First-principles data

* Si(100)-(2×1), with one Br on each dimer atom, one impact of a neutral 35 eV Ar atom, incident along the normal, aimed at a point 0.1 Å from the highest atom, which is Br, on a line that passes 0.10 Å from Br 2.1 Å above the top and 0.70 Å from Si at the top, slab at 0 K, depths below the host's highest atom, negative above it: r2SCAN molecular dynamics (remark: one trajectory, not a mean) kinetic energy carried by the projectile 39 fs into the trajectory 6.07 eV, kinetic energy carried by the projectile 51.3 fs into the trajectory 6.15 eV